First-principles data

Task: estimate the HSEsol result for a 2D sheet of ordered W0.5Mo0.5Se1.75Te0.25 (Pm) (1L).
Answer: calculated Eg 2.03 eV

Task: estimate the HSE06@PBE result for the (010) δ-CsPbI3 surface (4.8 Å thick film).
Answer: calculated Eg 3.87 eV